Simulation summary

LC-ωPBE-D3(BJ)/SMD//B3LYP-D4 run on Si–O bond cleavage in water of the SiON model cluster Si(NH₂)₃–OSiH₃ by HF with added HCl, reactants plus 3 explicit H2O, preformed etchant complex conc. 1 M, associative mechanism (remark: this method missed its lab check) finished: Gibbs energy of the fourth transition state relative to the separated reactants (H transfer, 25 °C) = -69.8 kJ/mol, Gibbs energy of the fourth intermediate relative to the separated reactants (adduct, 25 °C) = -69.1 kJ/mol, Gibbs energy of the product complex relative to the separated reactants (25 °C) = -154.1 kJ/mol
optB88-vdW//rev-vdW-DF2 run on SiI3N(CH3)2 adsorbed on Si/Ti-terminated Ti5Si3(0001) (remark: the same calculation in rev-vdW-DF2 missed its lab check on binding energies; the program warned about an electronic state) finished: harmonic free energy of adsorption at 10 Pa (200 °C) = -0.48 eV, harmonic free energy of adsorption at 10 Pa (300 °C) = -0.17 eV, harmonic free energy of adsorption at 10 Pa (400 °C) = 0.14 eV